| formula | symmetry | case | theory | remark | electron affinity [eV] | measured |
|---|---|---|---|---|---|---|
| 2H-tungsten(IV) telluride | - | sheet, thickness of 4 layers | LDA | - | 4.01 | - |
| Ga2TeSe | P63mc | sheet, 1 layer | r2SCAN+D3(BJ) | doubtful | 3.97 | - |
| Sn4S5Se3 | P3m1 | sheet, thickness of 2 layers | LDA | doubtful | 5.48 | - |
| rutile-type silicon(IV) oxide(110) | - | 8.9 Å slab | PBEsol | - | 4.30 | SiO2 (amorphous): electron affinity = 0.9 eV (298 K) |
| tetragonal lithium metaborate(110) | - | 4.5 Å slab | HSE06@PBE | - | 0.89 | - |
| indium monoarsenide | - | (110) film, thickness ≈ 13 Å, P substituted for the outermost As | PBE | - | 4.49 | - |
| sodium bismuth disulfide(010) | Fdd2 | 8.7 Å slab | r2SCAN | - | 3.76 | - |
| cubic dicalcium silicide(111) | - | 8.3 Å slab | r2SCAN+D3(BJ) | - | 1.84 | - |
| strontium difluoride | - | (111) film, ≈10-Å-thick layer | r2SCAN | - | 0.87 | - |
| CsBiF6 | R-3 | (11-20) surface, 4.1 Å film | PBE+D3(BJ) | - | 6.38 | - |
| SrBaSi4(110) | C2221 | 20.0 Å slab | HSE06 | - | 3.15 | - |
| SnSi3(11-20) | R3m | 8.1 Å thick hydrogen-passivated film | rVV10 | - | 3.64 | - |
| BiSbTe3 | R3m | sheet, thickness of 2 layers | r2SCAN+D3(BJ) | doubtful | 4.33 | - |
| rutile TiO2 | P42/mnm | (100) surface, 4.6 Å film | rSCAN | - | 4.82 | TiO2 (rutile, P42/mnm): electron affinity = 3.9 eV (approximate) |
| Ga4Se3S | Cm | sheet, thickness of 2 layers | HSE06@PBE | doubtful | 3.41 | - |
| SiSn(10-10) | P63mc | 3.7 Å thick hydrogen-passivated film | PBEsol | - | 3.45 | - |